First-principles data

r²SCAN+rVV10 predicts that initially bare (-111)-oriented monoclinic ZrO2 with 5.3 × 10¹⁴ S atoms/cm² incorporated in place of O (1.33 nm² slab cell) has a mean Bader charge before the modification (surface Zr bonded to 2 S of the added atoms) of 2.65 e, a mean Bader charge after the modification (surface Zr bonded to 2 S of the added atoms) of 2.51 e, a mean length of the intact back bonds to O before the modification (surface Zr bonded to 2 S of the added atoms) of 2.158 Å and a mean length of the intact back bonds to O after the modification (surface Zr bonded to 2 S of the added atoms) of 2.132 Å. r²SCAN+rVV10 predicts that initially bare Al(110), after adsorbing 8.9 O per nm² (0.90 nm² cell) (remark: a rebuilt layer, which a real surface needn't reach) has a mean Bader charge before the modification (lifted surface Al bonded to 4 O of the added atoms) of 0.00 e, a mean Bader charge after the modification (lifted surface Al bonded to 4 O of the added atoms) of 2.54 e, a mean length of the intact back bonds to Al before the modification (lifted surface Al bonded to 4 O of the added atoms) of 2.783 Å and a mean length of the intact back bonds to Al after the modification (lifted surface Al bonded to 4 O of the added atoms) of 2.781 Å. r²SCAN+rVV10 predicts that HCl-adsorbed Ge(100) (θ = 1.6 HCl/nm², clean starting surface: p(2×2), buckled dimers) (1.28 nm² slab cell) has a mean Bader charge before the modification (surface Ge bonded to 1 Cl of the added atoms) of 0.10 e, a mean Bader charge after the modification (surface Ge bonded to 1 Cl of the added atoms) of 0.48 e, a mean length of the intact back bonds to Ge before the modification (surface Ge bonded to 1 Cl of the added atoms) of 2.528 Å and a mean length of the intact back bonds to Ge after the modification (surface Ge bonded to 1 Cl of the added atoms) of 2.473 Å. r²SCAN+rVV10 predicts that the surface formed by adsorbing 10.6 Cl per nm² on clean NiSi(010) (Miller indices in the Pnma cell whose shortest axis is b) (1.13 nm² slab cell) (remark: a rebuilt layer, which a real surface needn't reach; the starting surface has a lower form) has a mean Bader charge before the modification (surface Ni bonded to 1 Cl of the added atoms) of -0.41 e, a mean Bader charge after the modification (surface Ni bonded to 1 Cl of the added atoms) of -0.28 e, a mean length of the intact back bonds to Si before the modification (surface Ni bonded to 1 Cl of the added atoms) of 2.267 Å and a mean length of the intact back bonds to Si after the modification (surface Ni bonded to 1 Cl of the added atoms) of 2.201 Å. r²SCAN+rVV10 gives structurally rearranged OH-functionalized amorphous InGaZnO4 that has adsorbed 3.4 HCl molecules per square nanometer (1.16 nm² slab cell) (remark: a rebuilt layer, which a real surface needn't reach; one patch of a glass that a learned potential made) a mean Bader charge before the modification (surface O bonded to 1 H of the added atoms) of -1.29 e, a mean Bader charge after the modification (surface O bonded to 1 H of the added atoms) of -1.29 e, a mean length of the intact back bonds to Ga, Zn before the modification (surface O bonded to 1 H of the added atoms) of 1.854 Å and a mean length of the intact back bonds to Ga, Zn after the modification (surface O bonded to 1 H of the added atoms) of 1.984 Å. r²SCAN+rVV10 gives a β-Si3N4(10-10) slab with 0.8 HCl adsorbed per nm² of its initially bare face (1.32 nm² slab cell) (remark: a rebuilt layer, which a real surface needn't reach) a mean Bader charge before the modification (surface N bonded to 1 H of the added atoms) of -2.28 e, a mean Bader charge after the modification (surface N bonded to 1 H of the added atoms) of -2.03 e, a mean length of the intact back bonds to Si before the modification (surface N bonded to 1 H of the added atoms) of 1.614 Å and a mean length of the intact back bonds to Si after the modification (surface N bonded to 1 H of the added atoms) of 1.695 Å. r²SCAN+rVV10 predicts that Si0.5Ge0.5(100)-(2×1) with one H per dimer atom, after taking up 2.4 HCl per nm² (1.23 nm² slab cell) (remark: a rebuilt layer, which a real surface needn't reach; one random arrangement of the alloy) has a mean Bader charge before the modification (surface Ge bonded to 1 H of the added atoms) of 0.14 e, a mean Bader charge after the modification (surface Ge bonded to 1 H of the added atoms) of 0.53 e, a mean length of the intact back bonds to Ge, Si before the modification (surface Ge bonded to 1 H of the added atoms) of 2.424 Å and a mean length of the intact back bonds to Ge, Si after the modification (surface Ge bonded to 1 H of the added atoms) of 2.397 Å. r²SCAN+rVV10 gives a rearranged form of hydroxylated hexagonal La2O3(0001), with OH, after replacing 10.0 OH per nm² by Br (1.20 nm² cell) (remark: a rebuilt layer, which a real surface needn't reach) a mean Bader charge before the modification (lifted surface La bonded to 5 Br of the added atoms) of 2.15 e, a mean Bader charge after the modification (lifted surface La bonded to 5 Br of the added atoms) of 2.06 e, a mean length of the intact back bonds to O before the modification (lifted surface La bonded to 5 Br of the added atoms) of 2.479 Å and a mean length of the intact back bonds to O after the modification (lifted surface La bonded to 5 Br of the added atoms) of 2.286 Å. r²SCAN+rVV10 predicts that initially clean Rh(100) after adsorption of 13.9 O atoms per nm² (1.15 nm² slab cell) (remark: a rebuilt layer, which a real surface needn't reach; its electronic state is in doubt) has a mean Bader charge before the modification (surface Rh bonded to 3 O of the added atoms) of -0.04 e, a mean Bader charge after the modification (surface Rh bonded to 3 O of the added atoms) of 0.77 e, a mean length of the intact back bonds to Rh before the modification (surface Rh bonded to 3 O of the added atoms) of 2.654 Å and a mean length of the intact back bonds to Rh after the modification (surface Rh bonded to 3 O of the added atoms) of 2.797 Å. r²SCAN+rVV10 gives hydroxylated m-HfO2(-111) with singly coordinated and bridging OH at 2.3 and 2.3 per nm² respectively, after HF adsorption of 0.8 per nm² (1.31 nm² slab cell) a mean Bader charge before the modification (surface O bonded to 1 H of the added atoms) of -1.25 e and a mean Bader charge after the modification (surface O bonded to 1 H of the added atoms) of -1.24 e. r²SCAN+rVV10 predicts that H-covered InP(110) at a coverage of 2.7 H atoms/nm², starting from the clean surface (1.47 nm² slab cell) has a mean Bader charge before the modification (surface P bonded to 1 H of the added atoms) of -0.82 e, a mean Bader charge after the modification (surface P bonded to 1 H of the added atoms) of -0.17 e, a mean length of the intact back bonds to In before the modification (surface P bonded to 1 H of the added atoms) of 2.528 Å and a mean length of the intact back bonds to In after the modification (surface P bonded to 1 H of the added atoms) of 2.574 Å. r²SCAN+rVV10 predicts that hydroxylated α-phase Al2O3(0001) with 15.3 bridging OH per nm², after replacing 0.7 OH per nm² with Br (1.37 nm² slab cell) has a mean Bader charge before the modification (surface Al bonded to 1 Br of the added atoms) of 2.60 e, a mean Bader charge after the modification (surface Al bonded to 1 Br of the added atoms) of 2.57 e, a mean length of the intact back bonds to O before the modification (surface Al bonded to 1 Br of the added atoms) of 1.889 Å and a mean length of the intact back bonds to O after the modification (surface Al bonded to 1 Br of the added atoms) of 1.859 Å. r²SCAN+rVV10 gives O-covered NiAl(110) at a coverage of 1.1 O atoms/nm², starting from the clean surface (0.92 nm² slab cell) a mean Bader charge before the modification (surface Ni bonded to 1 O of the added atoms) of -1.81 e, a mean Bader charge after the modification (surface Ni bonded to 1 O of the added atoms) of -1.16 e, a mean length of the intact back bonds to Al before the modification (surface Ni bonded to 1 O of the added atoms) of 2.448 Å and a mean length of the intact back bonds to Al after the modification (surface Ni bonded to 1 O of the added atoms) of 2.484 Å. r²SCAN+rVV10 gives initially bare Ir(111), after adsorbing 5.2 N per nm² (0.76 nm² cell) a mean Bader charge before the modification (surface Ir bonded to 1 N of the added atoms) of -0.07 e, a mean Bader charge after the modification (surface Ir bonded to 1 N of the added atoms) of 0.22 e, a mean length of the intact back bonds to Ir before the modification (surface Ir bonded to 1 N of the added atoms) of 2.699 Å and a mean length of the intact back bonds to Ir after the modification (surface Ir bonded to 1 N of the added atoms) of 2.724 Å. r²SCAN+rVV10 predicts that surface-hydroxylated bixbyite Y2O3(111) (3.1 × 10¹⁴ bridging OH/cm²) after HF uptake of 1.0 × 10¹⁴ cm⁻² (1.94 nm² slab cell) has a mean Bader charge before the modification (surface O bonded to 1 H of the added atoms) of -1.46 e, a mean Bader charge after the modification (surface O bonded to 1 H of the added atoms) of -1.35 e, a mean length of the intact back bonds to Y before the modification (surface O bonded to 1 H of the added atoms) of 2.214 Å and a mean length of the intact back bonds to Y after the modification (surface O bonded to 1 H of the added atoms) of 2.483 Å. r²SCAN+rVV10 gives (0001)-oriented GaN with NH2 (θ = 0.75) and NH3 (θ = 0.25) on separate top Ga atoms, after F-for-NH2 substitution at an areal density of 1.0 × 10¹⁴ cm⁻² (1.05 nm² slab cell) (remark: the polar slab has an unscreened field) a mean Bader charge before the modification (surface Ga bonded to 1 F of the added atoms) of 1.67 e, a mean Bader charge after the modification (surface Ga bonded to 1 F of the added atoms) of 1.76 e, a mean length of the intact back bonds to N before the modification (surface Ga bonded to 1 F of the added atoms) of 1.949 Å and a mean length of the intact back bonds to N after the modification (surface Ga bonded to 1 F of the added atoms) of 1.921 Å. r²SCAN+rVV10 gives restructured a-SiO2 with F after substituting 2 F for each of 1.4 O atoms per nm² (1.45 nm² slab cell) (remark: one patch of a glass that a learned potential made) a mean Bader charge before the modification (surface Si bonded to 1 F of the added atoms) of 3.37 e, a mean Bader charge after the modification (surface Si bonded to 1 F of the added atoms) of 3.38 e, a mean length of the intact back bonds to O before the modification (surface Si bonded to 1 F of the added atoms) of 1.619 Å and a mean length of the intact back bonds to O after the modification (surface Si bonded to 1 F of the added atoms) of 1.606 Å. r²SCAN+rVV10 gives AlN(10-10) (initially clean) + 2.2 HBr(ads) per nm² (0.93 nm² slab cell) a mean Bader charge before the modification (surface N bonded to 1 H of the added atoms) of -2.42 e, a mean Bader charge after the modification (surface N bonded to 1 H of the added atoms) of -2.09 e, a mean length of the intact back bonds to Al before the modification (surface N bonded to 1 H of the added atoms) of 1.804 Å and a mean length of the intact back bonds to Al after the modification (surface N bonded to 1 H of the added atoms) of 1.879 Å. r²SCAN+rVV10 gives the initially bare anatase TiO2(101) surface at an adsorbed HCl coverage of 7.8 nm⁻² (1.16 nm² slab cell) a mean Bader charge before the modification (surface O bonded to 1 H of the added atoms) of -1.04 e, a mean Bader charge after the modification (surface O bonded to 1 H of the added atoms) of -1.24 e, a mean length of the intact back bonds to Ti before the modification (surface O bonded to 1 H of the added atoms) of 1.829 Å and a mean length of the intact back bonds to Ti after the modification (surface O bonded to 1 H of the added atoms) of 1.981 Å. r²SCAN+rVV10 gives Cl-terminated Si(111) (one Cl per top Si atom) with 0.9 Cl per nm² replaced by F (1.15 nm² slab cell) a mean Bader charge before the modification (surface Si bonded to 1 F of the added atoms) of 0.71 e, a mean Bader charge after the modification (surface Si bonded to 1 F of the added atoms) of 0.89 e, a mean length of the intact back bonds to Si before the modification (surface Si bonded to 1 F of the added atoms) of 2.349 Å and a mean length of the intact back bonds to Si after the modification (surface Si bonded to 1 F of the added atoms) of 2.349 Å. r²SCAN+rVV10 predicts that initially clean Cu(110) after adsorption of 2.8 I atoms per nm² (0.72 nm² slab cell) has a mean Bader charge before the modification (surface Cu bonded to 1 I of the added atoms) of 0.00 e, a mean Bader charge after the modification (surface Cu bonded to 1 I of the added atoms) of 0.07 e, a mean length of the intact back bonds to Cu before the modification (surface Cu bonded to 1 I of the added atoms) of 2.474 Å and a mean length of the intact back bonds to Cu after the modification (surface Cu bonded to 1 I of the added atoms) of 2.494 Å. r²SCAN+rVV10 gives Cl/ML-MoS2 at 2.9 Cl per nm² (1.40 nm² slab cell) (remark: a rebuilt layer, which a real surface needn't reach; this coverage is unstable against its neighbours, or a lower structure was missed) a mean Bader charge before the modification (lifted surface Mo bonded to 3 Cl of the added atoms) of 1.33 e, a mean Bader charge after the modification (lifted surface Mo bonded to 3 Cl of the added atoms) of 1.79 e, a mean length of the intact back bonds to S before the modification (lifted surface Mo bonded to 3 Cl of the added atoms) of 2.403 Å and a mean length of the intact back bonds to S after the modification (lifted surface Mo bonded to 3 Cl of the added atoms) of 2.389 Å. r²SCAN+rVV10 predicts that (2×2)-O/Ru(0001) (1/4 ML O, hcp) with an additional 7.9 Cl nm⁻² adsorbed (1.01 nm² slab cell) has a mean Bader charge before the modification (surface Ru bonded to 1 Cl of the added atoms) of 0.18 e, a mean Bader charge after the modification (surface Ru bonded to 1 Cl of the added atoms) of 0.38 e, a mean length of the intact back bonds to O, Ru before the modification (surface Ru bonded to 1 Cl of the added atoms) of 2.615 Å and a mean length of the intact back bonds to O, Ru after the modification (surface Ru bonded to 1 Cl of the added atoms) of 2.610 Å. r²SCAN+rVV10 predicts that the initially clean wurtzite ZnO(10-10) surface after adsorption of 17.9 H atoms per nm² (1.34 nm² slab cell) (remark: a rebuilt layer, which a real surface needn't reach) has a mean Bader charge before the modification (surface Zn bonded to 1 H of the added atoms) of 1.27 e, a mean Bader charge after the modification (surface Zn bonded to 1 H of the added atoms) of 1.18 e, a mean length of the intact back bonds to O before the modification (surface Zn bonded to 1 H of the added atoms) of 1.938 Å and a mean length of the intact back bonds to O after the modification (surface Zn bonded to 1 H of the added atoms) of 1.979 Å.